Simulation summary

Calculations on RbLiSiF6 (P312) with GW (G0W0@PBEsol) yield a calculated minimum direct band gap of 11.46 eV.

With HISS, we obtain for Ga2CS (P-4m2) (lattice fixed to that of Al2CS) a calculated minimum direct band gap of 3.241 eV and a hole effective mass mh* harmonically averaged over directions of 0.347 m0.

Calculations on C8H20AuF6N4P (C2/m) (under an applied pressure of 3 GPa) with r2SCAN+rVV10 (remark: doubtful: the k-points may have missed a band edge, or a crossing of bands) yield a calculated minimum direct band gap of 3.803 eV.

With HSE06, we obtain for RbCdInI4Br2 (C2) (under biaxial strain of -0.75% in the (001) plane) a calculated minimum direct band gap of 3.061 eV, a strain energy of 0.586 meV/atom and a mean in-plane stress (negative in compression) of -0.209 GPa.